| formula | case | functional | remark | result |
|---|---|---|---|---|
| isolated system of one neutral krypton atom and one neutral iodine atom | lowest electronic state found, relative to the separate atoms | scalar-relativistic ωB97M-V | not checked against measurements | pair potential V(r) at r = 0.7 Å 966.8 eV; pair potential V(r) at r = 0.8 Å 590.5 eV; pair potential V(r) at r = 0.9 Å 373.5 eV; pair potential V(r) at r = 1 Å 247.0 eV; pair potential V(r) at r = 1.1 Å 169.0 eV; pair potential V(r) at r = 1.2 Å 117.9 eV |
| isolated system of one neutral argon atom and one neutral iron atom | lowest electronic state found, relative to the separate atoms | scalar-relativistic ωB97M-V | not checked against measurements | pair potential V(r) at r = 0.2 Å 8921.2 eV; pair potential V(r) at r = 0.25 Å 5583.8 eV; pair potential V(r) at r = 0.3 Å 3648.8 eV; pair potential V(r) at r = 0.35 Å 2453.9 eV; pair potential V(r) at r = 0.4 Å 1702.9 eV; pair potential V(r) at r = 0.45 Å 1224.3 eV |
| isolated system of one neutral boron atom and one neutral iodine atom | lowest electronic state found, relative to the separate atoms | scalar-relativistic Hartree-Fock | not checked against measurements | pair potential V(r) at r = 1.8 Å -0.929 eV; pair potential V(r) at r = 2 Å -2.039 eV |
| an isolated pair of neutral Kr and Ba atoms | lowest electronic state found, relative to the separate atoms | scalar-relativistic MP2 | not checked against measurements | pair potential V(r) at r = 0.9 Å 391.7 eV; pair potential V(r) at r = 1 Å 265.7 eV; pair potential V(r) at r = 1.1 Å 186.1 eV; pair potential V(r) at r = 1.2 Å 132.7 eV; pair potential V(r) at r = 1.3 Å 94.92 eV; pair potential V(r) at r = 1.4 Å 68.77 eV |
| isolated system of one neutral potassium atom and one neutral lanthanum atom | lowest electronic state found, relative to the separate atoms | scalar-relativistic LDA | not checked against measurements | pair potential V(r) at r = 1.2 Å 80.55 eV; pair potential V(r) at r = 1.3 Å 56.24 eV; pair potential V(r) at r = 1.4 Å 39.61 eV; pair potential V(r) at r = 1.5 Å 27.92 eV; pair potential V(r) at r = 1.6 Å 19.75 eV; pair potential V(r) at r = 1.8 Å 9.788 eV |
| isolated system of one neutral cobalt atom and one neutral rhenium atom | lowest electronic state found, relative to the separate atoms | scalar-relativistic MP2 | not checked against measurements; lacks spin-orbit coupling, which matters here; far from CCSD(T), as second order isn't enough | pair potential V(r) at r = 1.3 Å 23.73 eV; pair potential V(r) at r = 1.4 Å 11.80 eV; pair potential V(r) at r = 1.5 Å 4.647 eV; pair potential V(r) at r = 1.8 Å -0.652 eV |
| neutral Au atom interacting with a second neutral Au atom in vacuum | lowest electronic state found, relative to the separate atoms | scalar-relativistic ωB97M-V | not checked against measurements | pair potential V(r) at r = 1.6 Å 25.49 eV; pair potential V(r) at r = 1.8 Å 8.928 eV; pair potential V(r) at r = 2 Å 1.785 eV; pair potential V(r) at r = 2.2 Å -1.044 eV; pair potential V(r) at r = 2.4 Å -1.934 eV |
| neutral Cu atom interacting with a second neutral Cu atom in vacuum | lowest electronic state found, relative to the separate atoms | scalar-relativistic r2SCAN | not checked against measurements | pair potential V(r) at r = 0.6 Å 686.6 eV; pair potential V(r) at r = 0.7 Å 406.6 eV; pair potential V(r) at r = 0.8 Å 243.3 eV; pair potential V(r) at r = 0.9 Å 145.0 eV; pair potential V(r) at r = 1 Å 87.56 eV; pair potential V(r) at r = 1.1 Å 53.26 eV |
| isolated system of one neutral argon atom and one neutral zirconium atom | lowest electronic state found, relative to the separate atoms | scalar-relativistic CCSD(T) | not checked against measurements | pair potential V(r) at r = 2.4 Å 0.820 eV; pair potential V(r) at r = 2.6 Å 0.477 eV; pair potential V(r) at r = 2.8 Å 0.324 eV; pair potential V(r) at r = 3 Å 0.242 eV |
| isolated system of one neutral niobium atom and one neutral tellurium atom | lowest electronic state found, relative to the separate atoms | scalar-relativistic r2SCAN | not checked against measurements | pair potential V(r) at r = 0.35 Å 8358.5 eV; pair potential V(r) at r = 0.4 Å 5733.7 eV; pair potential V(r) at r = 0.45 Å 4110.0 eV; pair potential V(r) at r = 0.5 Å 3055.0 eV; pair potential V(r) at r = 0.6 Å 1763.6 eV; pair potential V(r) at r = 0.7 Å 1028.2 eV |
| an isolated pair of neutral He and Kr atoms | lowest electronic state found, relative to the separate atoms | scalar-relativistic r2SCAN | this method missed its lab check on noble gases' repulsion below 80 eV | pair potential V(r) at r = 0.7 Å 73.15 eV; pair potential V(r) at r = 0.8 Å 48.85 eV; pair potential V(r) at r = 0.9 Å 34.70 eV; pair potential V(r) at r = 1 Å 25.53 eV; pair potential V(r) at r = 1.1 Å 18.81 eV; pair potential V(r) at r = 1.2 Å 13.89 eV |
| isolated system of one neutral chlorine atom and one neutral molybdenum atom | lowest electronic state found, relative to the separate atoms | scalar-relativistic ωB97M-V | not checked against measurements | pair potential V(r) at r = 0.6 Å 757.2 eV; pair potential V(r) at r = 0.7 Å 465.9 eV; pair potential V(r) at r = 0.8 Å 293.2 eV; pair potential V(r) at r = 0.9 Å 183.6 eV; pair potential V(r) at r = 1 Å 115.1 eV; pair potential V(r) at r = 1.1 Å 73.89 eV |
| isolated system of one neutral scandium atom and one neutral platinum atom | lowest electronic state found, relative to the separate atoms | scalar-relativistic Hartree-Fock | not checked against measurements | pair potential V(r) at r = 0.3 Å 9257.7 eV; pair potential V(r) at r = 0.35 Å 6208.2 eV; pair potential V(r) at r = 0.4 Å 4264.8 eV; pair potential V(r) at r = 0.45 Å 3000.9 eV; pair potential V(r) at r = 0.5 Å 2168.3 eV; pair potential V(r) at r = 0.6 Å 1207.2 eV |
| isolated system of one neutral titanium atom and one neutral arsenic atom | lowest electronic state found, relative to the separate atoms | scalar-relativistic ωB97M-V | not checked against measurements | pair potential V(r) at r = 2 Å -1.128 eV |
| isolated system of one neutral manganese atom and one neutral iron atom | lowest electronic state found, relative to the separate atoms | scalar-relativistic MP2 | not checked against measurements; far from CCSD(T), as second order isn't enough | pair potential V(r) at r = 1 Å 49.74 eV; pair potential V(r) at r = 1.1 Å 24.25 eV; pair potential V(r) at r = 1.2 Å 9.834 eV |
| isolated system of one neutral krypton atom and one neutral antimony atom | lowest electronic state found, relative to the separate atoms | scalar-relativistic MP2 | not checked against measurements | pair potential V(r) at r = 2.6 Å 1.668 eV; pair potential V(r) at r = 2.8 Å 0.937 eV; pair potential V(r) at r = 3 Å 0.514 eV; pair potential V(r) at r = 3.25 Å 0.228 eV; pair potential V(r) at r = 3.5 Å 0.090 eV; pair potential V(r) at r = 3.75 Å 0.025 eV |